PBEsol gives a (10-10)-oriented surface of Fe2Co3Ge (iron cobalt germanide) (space group P-3m1) (3.4 Å thick film) a net magnetic moment μ of 1.68 μ_B/atom.
PET-MAD-S 1.6 (machine-learned potential) predicts that LaPt2ZnSi (lanthanum platinum zinc silicide) (space group P4/nmm) has a C44 of 45.20 GPa, a Poisson's ratio from the Hill-averaged bulk and shear moduli of 0.411, an isotropic aggregate VP of 3.687 km s⁻¹, a polycrystalline transverse sound velocity of 1.431 km s⁻¹ and a ΘD (elastic) of 182.1 K.
mBEEF predicts that a (100)-oriented surface of Sc2Te3 (scandium telluride) (space group Fddd) (6.1 Å thick film) has an ionization potential (IP) of 5.11 eV.
r2SCAN gives Br substituting for O (2-fold site) in VMoO5 (space group P4/n) (1 in 20) (remark: doubtful: it includes the strain energy of another functional's geometry) a substitutional energy of 2.84 eV.
r2SCAN predicts that a (001) surface slab of AuBiTe (gold bismuth telluride) (~10 Å thick, indexed on the ordered crystal's axes, outermost Bi replaced by Sb) has an ionization potential (IP) of 4.86 eV.
TPSS gives Zr substituting for Ti (12-fold site) in Ti3B2 (space group P4/mbm) (1 in 18) (remark: doubtful: it includes the strain energy of another functional's geometry) a substitutional energy of 0.83 eV.
PBEsol predicts that a (100)-oriented surface of FNbO3Rb2 (space group I4mm) (8.0 Å thick film) has a calculated energy gap of 3.35 eV.
PET-OMat-S (machine-learned potential) predicts that AgAu2In6Ni3Pd3 (space group R3) has an atomic volume of 18.6 Å³ per atom.
EV93 gives Cu_Sn in 2H-S2Sn (space group P-3m1) (site fraction 1/9) a total magnetic moment per cell of 0.998 μ_B and a largest local magnetic moment (spin contribution) of 0.255 μ_B.
r2SCAN gives V_B^0 in TaMnB4 (tantalum manganese boride) (space group P6/mmm) (48-atom supercell) a density of states N(E) averaged over approximately EF ± 0.4 eV of 0.250 states/eV per atom, a spin polarization near EF of 5.76 % and a largest local magnetic moment (spin contribution) of 3.082 μ_B.
HSE06 predicts that a (100)-oriented surface of TaNb6Mo2 intermetallic (space group C2/m) (4.9 Å thick film) has a work function Φ of 3.48 eV.
vdW-DF-cx gives Hf_In (site 2 of 3) in AsIn3Se4Zn (space group P1) (site fraction 1/12) (remark: doubtful: the moment doesn't fit the electron count, so bands are partly filled on this k-mesh) a total magnetic moment per cell of 0.816 μ_B and a largest local magnetic moment (spin contribution) of 0.360 μ_B.
PET-OMat-S (machine-learned potential) gives Fe2NiAs (space group I4/mmm) a ΔHf of -0.05 eV/atom.
r2SCAN+rVV10 gives La6Pd12PtZn4 intermetallic (space group Amm2) (two solute atoms near each other) (remark: doubtful: it includes the strain energy of another functional's geometry) an energy of the pair relative to the two isolated defects of 0.599 eV.
r2SCAN gives a (110)-oriented surface of CrIr2Zn intermetallic (space group P4/mmm) (5.8 Å thick film) a density of states N(E) averaged over approximately EF ± 0.2 eV of 0.891 states/eV per atom, a spin polarization near EF of 53.67 % and a largest local magnetic moment (spin contribution) of 2.828 μ_B.
PBEsol+D3(BJ) gives a (11-20)-oriented surface of Ca2LaBiO6 (calcium lanthanum bismuth oxide) (space group R-3) (9.0 Å thick film) an ionization potential (IP) of 5.35 eV.
r2SCAN predicts that a (110)-oriented surface of Ba3Zn4Ge2 (barium zinc germanide) (space group C2/m) (8.2 Å thick film) has a surface energy per unit area of 0.79 J/m2.
MACE-MPA-0 (machine-learned potential) gives NbNi2Al5 intermetallic (space group I4/mmm) a compression modulus of 150 GPa.
BEEF-vdW predicts that a (010)-oriented surface of Tl2Se5 (thallium selenide) (space group C2/m) (12.3 Å thick film) has a calculated energy gap of 0.51 eV.
r2SCAN gives Ba2Mg3Ag intermetallic (space group R-3m) a cell parameter a of 6.365 Å and a lattice parameter c of 16.26 Å.
PBEsol predicts that Br_I in CsCaI3 (cesium calcium iodide) (space group R-3c) (site fraction 1/18) (remark: doubtful: the cells may differ in a second way, such as a distortion that only some of them made, so their differences needn't come from the stated change) has a calculated largest Eg near the Fermi energy of 3.736 eV and a calculated E_LUMO − E_HOMO of 3.736 eV.
HSE06 predicts that Ta3Ni2 intermetallic (space group I4/mmm) has a density of states N(E) averaged over approximately EF ± 0.2 eV of 0.575 states/eV per atom.
r2SCAN gives a (110)-oriented surface of Hf4ZrC5 (hafnium zirconium carbide) (space group I4/m) (5.2 Å thick film) an average distance from each atom to its closest neighbor of 2.146 Å, a slab thickness between the outermost nuclei of 3.981 Å and a min. internuclear distance of 2.072 Å.
HSE06 gives Cu_i^0 in SrCa2CuF8 (strontium calcium copper fluoride) (space group P-1) (36-atom supercell) a calculated largest Eg near the Fermi energy of 2.615 eV, a calculated E_LUMO − E_HOMO of 0.441 eV, a total magnetic moment per cell of 2 μ_B and a largest local magnetic moment (spin contribution) of 0.654 μ_B.